Formula & System & Functional & C-N distance of the bond formed in the reaction, in the product geometry [angstrom] \\
\hline
bare TiN(100) slab & reaction RuCpEt(CO)2 → RuC9H10O2* (in which its C bonds to the surface's N; RuCpEt(CO)2 = dicarbonyl(cyclopentadienyl)(ethyl)ruthenium), 1.16 nm² of surface per supercell & r2SCAN+rVV10 & 1.39 \\